TaNb2MoCo2 (Fmm2) / r2SCAN / average net Bader charge per Ta atom: 0.77 e / average net Bader charge per Nb atom: 0.75 e / average net Bader charge per Mo atom: -0.05 e / average net Bader charge per Co atom: -1.11 e
Ta4SiB (P4/mcc) / r2SCAN / product of resistivity and electron mean free path along the least favourable axis: 26.5 ×10⁻¹⁶ Ω m²
Fe4PdPt5 (P4/mmm) / r2SCAN / abs(m_spin) on Fe (SOC): 3.30 Bohr magnetons
MoPd3Cu2 (P4/mmm) / r2SCAN / formation enthalpy: -0.08 eV per atom
AgCuO2 (C2/m) / HSE06 + SOC / conduction-band effective mass: 1.10 m₀
Mn3Ni2RhAs3 (Amm2) / r2SCAN / As 4s PDOS per atom integrated over occupied states: 1.6 / occupied As 4s band center relative to the Fermi level: -12.67 eV / As 4p PDOS per atom integrated over occupied states: 4.0 / occupied As 4p band center relative to the Fermi level: -5.02 eV
BaSr2Mg2 (P4/mbm) / r2SCAN / DOS(E_F): 0.82 per eV per atom
CaPtP2 (P2/m) / r2SCAN / reflectivity for light of wavelength 450 nm: 41 % / reflectivity for light of wavelength 550 nm: 41 % / reflectivity for light of wavelength 633 nm: 41 % / reflectivity for light of wavelength 650 nm: 41 %